Calculated properties

According to optB88-vdW//rev-vdW-DF2, HCOO/Co(0001) (remark: the same calculation in rev-vdW-DF2 missed its lab check) has a ΔE_form with H2O, CH4 and H2 gases as the energy reference of 0.85 eV.
At the PBEsol level, a lone Cu adatom on 3% biaxially compressed Au(111) (remark: not checked against measurements) shows an Ea for hopping along the fast-diffusion direction of 0.093 eV.
According to HSE06 on r²SCAN geometries, an O atom (of a hydroxyl; neighbours Ga at 1.87 Å (which has 4 O), In at 2.21 Å (6 O); H at 0.991 Å; 0.99 Å from the defect) at interstitial H (charge +1; as a hydroxyl; nearest metals Ga at 2.4 Å, Ga at 2.5 Å, In at 2.5 Å, In at 2.6 Å and Zn at 3.3 Å) in amorphous InGaZnO4 (a-InGaZnO4) (remark: such values missed their lab check; a learned potential made the glass) has a ¹⁷O C_Q of 6.91 MHz and an EFG tensor asymmetry of 0.61.
At the PBE0-D3(BJ)/SMD//B3LYP-D4 level, the aqueous cleavage of the Si-N bond of Si(NH2)2F-NHSiH3 (a cluster model of silicon nitride) by acid hydrolysis with H3O⁺ (1 further explicit water, etchant at 1 mol/L, an alternative to the lowest path found, associative path) (remark: this method missed its lab check; with so few waters the separated reactants lie too high, so the etchant seems too reactive; ωB97M-V's Si-N barriers are far below those from measured etch rates) shows a Δ‡G at 25 °C (greatest increase from the reactants or any preceding local minimum) of 73.6 kJ/mol.